First-principles data

We ran r2SCAN+rVV10 on C4H9N9O5 [P-1] and found that its elastic stiffness C45 is 7.8 GPa, its elastic stiffness C46 is 0.7 GPa and its elastic stiffness C56 is -0.3 GPa. We ran DFT (r2SCAN) on Ca₃IrSn₃ [No. 12] and found that its elastic stiffness C44 is 33.8 GPa, its elastic stiffness C55 is 31.7 GPa, its elastic stiffness C66 is 20.5 GPa, its elastic stiffness C15 is 0.1 GPa, its elastic stiffness C25 is 3.5 GPa and its elastic stiffness C35 is 2.4 GPa. We ran DFT (r2SCAN) on La₂Pd₃ZnGa₄ [No. 115] and found that its electron occupation of the 3d subshell per zinc atom is 9.9, its normalized first moment of the occupied Zn 3d projected density of states about EF is -7.40 eV, its electron occupation of the 4s subshell per gallium atom is 1.2, its normalized first moment of the occupied Ga 4s projected density of states about EF is -6.43 eV, its electron occupation of the 4p subshell per gallium atom is 2.2 and its normalized first moment of the occupied Ga 4p projected density of states about EF is -2.49 eV. We ran DFT (r2SCAN) on Nb₃C₂ [No. 70] and found that its compression modulus is 236 GPa.